tetragonal YIr2Si2 in I4/mmm by LDA => density of states within about 0.2 eV of the Fermi level 0.340 states/eV per atom
(0001)-oriented C40 tantalum disilicide surface, 4.4-Å-thick slab by vdW-DF-cx => density of states within about 0.2 eV of the Fermi level 0.608 states/eV per atom
(001)-oriented monoclinic TaW6 surface in C2/m, 21.1-Å-thick slab by PBE => density of states within about 0.2 eV of the Fermi level 0.495 states/eV per atom
TaWMo in Fmm2 by PBEsol => density of states within about 0.2 eV of the Fermi level 0.473 states/eV per atom, mean Fermi velocity 7.874 10⁵ m/s